Within r2SCAN, Sc3Ni2Cu in P-3m1 (-2.4% biaxial strain in the (0001) plane, other dimensions held) is found to have a mean nearest-neighbour (NN) spacing of 2.686 Å, a shortest Cu nearest-neighbour distance of 2.688 Å and a longest Cu–X distance (X = first-shell neighbor) of 2.787 Å. Hf8V in I4/mmm (on the lattice of Nb8V) was studied in PBEsol, where its mean nearest-neighbour (NN) spacing equals 2.752 Å and its avg. 1NN shell distance (Hf site) equals 2.926 Å. FeCo8 in I4/mmm (uniaxial [100] strain of +1.6%, laterally clamped) was studied in PBEsol, where its mean nearest-neighbour (NN) spacing equals 2.437 Å, its shortest Co nearest-neighbour distance equals 2.427 Å and its longest Co–X distance (X = first-shell neighbor) equals 2.542 Å. CuAgGeS3 in Cm (-2.25% biaxial strain in (001), no Poisson relaxation) was studied in PBEsol, where its mean nearest-neighbour (NN) spacing equals 2.238 Å, its shortest Ag nearest-neighbour distance equals 2.437 Å and its longest Ag–X distance (X = first-shell neighbor) equals 2.470 Å. Within PBEsol, ordered FrNa0.5Li0.5Se in P-4m2 (at the lattice parameters of Fr2NaLiTe2) is found to have a mean nearest-neighbour (NN) spacing of 3.201 Å and an average nearest-neighbor distance at the 4-coordinate Se site of 2.939 Å. Within PBEsol, TiFeSi2 in Fm-3m (at the lattice parameters of MnFeSi2) is found to have a mean nearest-neighbour (NN) spacing of 2.380 Å and an average nearest-neighbor distance at the 8-coordinate Ti site of 2.380 Å. Within PBEsol, BaPd in Pnma (at the lattice parameters of BaAu) is found to have a mean nearest-neighbour (NN) spacing of 3.039 Å and an average nearest-neighbor distance at the 9-coordinate Pd site of 3.278 Å. Within r2SCAN, La5ScAs6 in C2/m (at the lattice parameters of La5ScSb6) is found to have a mean nearest-neighbour (NN) spacing of 3.159 Å and an average nearest-neighbor distance at the 6-coordinate As site of 3.231 Å.